B2 TiCu, initialized in the CsCl-type phase; PBE; ⟨v$_F$⟩: 3.009 10⁵ m/s; largest local magnetic moment (spin contribution): 0.500 μB; energy relative to the CuPt-type phase: -167.0 meV/atom
AuSbSn$_2$ [P-3m1, no. 164]; vdW-DF-cx (remark: doubtful); ⟨v$_F$⟩: 10.04 10⁵ m/s
calcium trisulfide (CaS$_3$) [Pmm2, no. 25]; LAK; ⟨v$_F$⟩: 14.05 10⁵ m/s
YC2 [P6/mmm], on the lattice of YB2; PBEsol (remark: doubtful); ⟨v$_F$⟩: 6.528 10⁵ m/s
CuZr [Cmcm, no. 63]; PBEsol (remark: doubtful); ⟨v$_F$⟩: 2.447 10⁵ m/s
TaN [P63mc]; PBE (remark: doubtful); ⟨v$_F$⟩: 2.879 10⁵ m/s
TlPb$_3$ [Fm-3m, no. 225]; PBE (remark: doubtful); ⟨v$_F$⟩: 9.545 10⁵ m/s
AgTe$_2$Se [I4/mmm, no. 139]; SCAN; ⟨v$_F$⟩: 8.201 10⁵ m/s
InBBi$_2$ [R3m, no. 160]; LDA; ⟨v$_F$⟩: 6.949 10⁵ m/s
hexagonal manganese telluride; LDA; ⟨v$_F$⟩: 2.325 10⁵ m/s; largest local magnetic moment (spin contribution): 2.619 μB; vs measured: ordered moment = 5 μB (NiAs type, for Mn)
Fe$_2$CoPd [P4/mmm, no. 123]; PBE (remark: doubtful); ⟨v$_F$⟩: 3.528 10⁵ m/s
HfNbN$_2$ [P-6m2, no. 187], fixed HfZrN$_2$ cell; SCAN (remark: doubtful); ⟨v$_F$⟩: 4.228 10⁵ m/s